the gas-phase reaction Al(N(CH3)2)I2 → AlHI2 + CH3NCH2 was studied in transition-state theory on PBE0-D3(BJ) with Lindemann falloff (remark: the same calculation in ωB97M-V missed its lab check on main-group rates; the saddle lies below the separated products), where its log10 of the rate constant in s⁻¹ at 300 °C in 100 Pa of N2 equals -1.2. Within HSE06 on r2SCAN geometries, an In atom (bonded to 5 O; to 6 O without the defect; 3.66 Å from the defect) at an O vacancy (charge 0; the missing O was bonded to 4 In; nearest metals In at 1.9 Å, In at 2.1 Å, In at 2.2 Å, Ga at 3.3 Å and In at 3.6 Å) in amorphous In-Ga oxide (In:Ga = 1:2) (remark: such values missed their lab check, which had only other elements; a learned potential made the glass) is found to have a C_Q (e²qQ/h) of ¹¹⁵In of -404 MHz. The complex formed by gallium-site cadmium and a hydrogen interstitial (Cd_Ga–H_i) in hexagonal GaN (charge 0, Cs symmetry, local vibrational mode: the 3rd highest of 4, a bend or wag of H across its bond to N) was studied in HSE06 at r2SCAN's lattice, where its vibrational frequency in the harmonic approximation equals 985 cm⁻¹. Diffusion of interstitial oxygen in Ag in #225 (O2 pressure of 1 bar, dilute limit assumed, compound phases excluded) was studied in r2SCAN+rVV10 + harmonic transition-state theory on rescaled r2SCAN geometries and vibrations (remark: the same calculation in r2SCAN missed its lab check on diffusivities), where its log₁₀ of the permeability Φ (atoms m⁻¹ s⁻¹) at 100 °C equals 10.6, its log₁₀ of the permeability Φ (atoms m⁻¹ s⁻¹) at 400 °C equals 14.0 and its log₁₀ of the permeability Φ (atoms m⁻¹ s⁻¹) at 800 °C equals 15.6.